Q: What does BEEF-vdW give for a neutral nitrogen vacancy (next to 2 Ga and 2 In) in AlGaIn2N4 (#38) (32-atom cell, from the pure elements) (remark: doubtful: it includes the strain energy of another functional's geometry)?
A: The defect formation energy is 1.80 eV.